DFT results

orthorhombic Sr2NiSi3 (space group Pmm2) by SevenNet-l3i5 (machine-learned potential) → GH 27.75 GPa, Young's modulus E in the Hill approximation 72.32 GPa, Poisson's ratio (Voigt–Reuss–Hill average) 0.303, polycrystalline longitudinal sound velocity 4.979 km/s, vt (polycrystal) 2.647 km/s, elastic-constant Debye temperature TD 313.2 K
tetragonal HfGeTe (space group P4/nmm) by PET-OMAD-S (machine-learned potential) → GH 56.97 GPa, Young's modulus E in the Hill approximation 143.2 GPa, C11 154.1 GPa, C12 76.55 GPa, C13 71.08 GPa, C33 140.5 GPa
tetragonal ordered Cs1.5Rb0.5Se (space group P-4m2) by PET-OMAD-S (machine-learned potential) → GH 4.48 GPa, Young's modulus E in the Hill approximation 12.18 GPa, C11 19.36 GPa, C12 13.07 GPa, C13 10.41 GPa, C33 23.03 GPa
rhombohedral Mg2LaTaSe6 (space group R-3) by PET-OMat-S (machine-learned potential) → GH 24.30 GPa, Young's modulus E in the Hill approximation 62.66 GPa, C11 73.95 GPa, C12 30.01 GPa, C13 38.06 GPa, C33 90.24 GPa